Computed values

- CsAgTe3 (C2/c): AMSET without the carriers' screening of phonons (r2SCAN's bands fitted to HSE06's, with spin-orbit coupling) electron mobility at 600 K (AMSET) 93 cm2/V·s, S (AMSET, ne = 10¹⁹ cm⁻³, T = 600 K) -223 μV/K, electron mobility μe at 600 K along the second-highest-mobility axis (AMSET) 86 cm2/V·s, 1/τ_POP (electrons, pure crystal, 600 K) 65.1 per ps, polar optical phonon (POP) fraction of intrinsic electron scattering at 600 K 93 %, AMSET n-type conductivity at 600 K for n = 10¹⁹ cm⁻³ 112 S/cm
- BaSe2S (P-421m): AMSET without the carriers' screening of phonons (r2SCAN's bands fitted to HSE06's, with spin-orbit coupling) electron mobility at 600 K (AMSET) 10 cm2/V·s, maximum n-type power factor at 600 K (AMSET) 4.2 μW/(cm K²), S (AMSET, ne = 10¹⁹ cm⁻³, T = 600 K) -359 μV/K, ZT at optimal n-type doping (T = 600 K, assumed κL) 0.21, electron mobility μe at 600 K along the second-highest-mobility axis (AMSET) 11 cm2/V·s, 1/τ_POP (electrons, pure crystal, 600 K) 303.3 per ps
- wurtzite MgSe (P63mc, no. 186): AMSET without the carriers' screening of phonons (r2SCAN's bands fitted to HSE06's, with spin-orbit coupling) electron mobility at 600 K (AMSET) 61 cm2/V·s, maximum n-type power factor at 600 K (AMSET) 3.0 μW/(cm K²), S (AMSET, ne = 10¹⁹ cm⁻³, T = 600 K) -194 μV/K, ZT at optimal n-type doping (T = 600 K, assumed κL) 0.15, electron mobility μe at 600 K along the second-highest-mobility axis (AMSET) 60 cm2/V·s, 1/τ_POP (electrons, pure crystal, 600 K) 122.3 per ps
- LaF3 (P63/mmc, no. 194): AMSET without the carriers' screening of phonons (r2SCAN's bands fitted to HSE06's, with spin-orbit coupling) electron mobility at 600 K (AMSET) 0.0 cm2/V·s, maximum n-type power factor at 600 K (AMSET) 0.3 μW/(cm K²), S (AMSET, ne = 10¹⁹ cm⁻³, T = 600 K) -640 μV/K, ZT at optimal n-type doping (T = 600 K, assumed κL) 0.02, electron mobility μe at 600 K along the second-highest-mobility axis (AMSET) 0.0 cm2/V·s, 1/τ_POP (electrons, pure crystal, 600 K) 1250.1 per ps